{"formula": "α-cristobalite SiO2(101) with a single-silanol density of 4.9 nm⁻²", "case": "band of the rock of CH3 bonded to N (mixed with the antisymmetric N-C stretch of CH3 bonded to N; the 3rd highest in wavenumber of 3 such; 6 modes per cell) at the reacting site after the step O-H* + HfCp(NMe2)3 → O-Hf(NMe2)3* + CpH, in-plane cell area of 1.6 nm²", "xc": "GGA-PBEsol", "remark": "not checked against measurements; the product may have lower forms", "surface-normal component of the infrared intensity per cell [km/mol]": 90}